compound & functional & remark & result \\
\hline
TaB2 (0001) (P6/mmm) with an Ac (111) (Fm-3m) overlayer & r2SCAN+rVV10 & - & separation work 3.20 J/m²; shortest nearest-neighbor distance across the interface 2.68 Å; interfacial contact potential -3.20 eV \\
SnO2 (101) (P4_2/mnm) with a BaTiSi3O9 (11-20) (P-6c2) overlayer & r2SCAN+rVV10 & - & separation work 1.27 J/m²; shortest nearest-neighbor distance across the interface 1.65 Å; interfacial dipole energy -0.148 eV \\
BAs (110) (F-43m) with a Ho (10-11) (P6_3/mmc) overlayer & r2SCAN+rVV10 & this method failed a lab check: work of separation & separation work 2.97 J/m² \\
GeTe (110) (Fm-3m) with a TiO2 (110) (P4_2/mnm) overlayer, lattice match 2 & r2SCAN+rVV10 & - & separation work 0.385 J/m²; shortest nearest-neighbor distance across the interface 1.92 Å; interfacial dipole energy 0.211 eV \\
Cu3Au (110) (Pm-3m) with a Bi2Ru2O7 (110) (Fd-3m) overlayer, lattice match 2 & r2SCAN+rVV10 & - & separation work 1.81 J/m²; shortest nearest-neighbor distance across the interface 1.89 Å; interfacial contact potential 0.358 eV \\
F-43m InP(111)B on Pnma PbBr2(001) & r2SCAN+rVV10 & - & separation work 0.461 J/m²; shortest nearest-neighbor distance across the interface 2.68 Å; interfacial dipole energy 0.347 eV \\
Ba3GeO (010) (Pnma) with a Sr3BiN (110) (Pm-3m) overlayer & r2SCAN+rVV10 & - & separation work 1.21 J/m²; shortest nearest-neighbor distance across the interface 2.52 Å; interfacial dipole energy 0.00114 eV \\
P4/mmm TiAlN2(110) [rock salt (100)] on F-43m InAs(110), fit 2 & r2SCAN+rVV10 & this method failed a lab check: work of separation & separation work 0.846 J/m² \\
Nb2O5 (100) (C2/c) with a GaP (110) (F-43m) overlayer & r2SCAN+rVV10 & - & separation work 0.407 J/m²; shortest nearest-neighbor distance across the interface 1.67 Å; interfacial dipole energy -0.556 eV \\
Ge (100) (Fd-3m) with an InAs (100) (F-43m) overlayer & r2SCAN+rVV10 & - & separation work 1.56 J/m²; shortest nearest-neighbor distance across the interface 2.44 Å; interfacial dipole energy 0.462 eV \\
Im-3m Li(100) on Fm-3m YPo(100) & r2SCAN+rVV10 & - & separation work 0.695 J/m²; shortest nearest-neighbor distance across the interface 2.85 Å; interfacial contact potential -0.308 eV \\
Re (0001)–W2C (111) interface & r2SCAN+rVV10 & - & ideal work of separation (W_sep) 4.14 J/m²; adhesion energy W_ad (capped at twice the metal's surface energy) 4.14 J/m²; equilibrium wetting angle θ_eq 73.0 °; interfacial spacing d 1.68 Å \\
RbH (100) (Fm-3m) with a TaSi2 (0001) (P6_422) overlayer & r2SCAN+rVV10 & this method failed a lab check: work of separation & separation work 0.973 J/m² \\
VIr3 (100) (Pm-3m) with an Al (100) (Fm-3m) overlayer, lattice match 2 & r2SCAN+rVV10 & - & separation work 5.64 J/m²; shortest nearest-neighbor distance across the interface 2.47 Å; interfacial contact potential -0.799 eV \\
I-42d AgInS2(101) on P212121 BaSiO3(001) & r2SCAN+rVV10 & - & separation work 0.703 J/m²; shortest nearest-neighbor distance across the interface 2.16 Å; interfacial dipole energy 2.46 eV \\
NaI (110) (Fm-3m) with a Bi (01-12) (R-3m) overlayer & r2SCAN+rVV10 & this method failed a lab check: work of separation & separation work 0.277 J/m² \\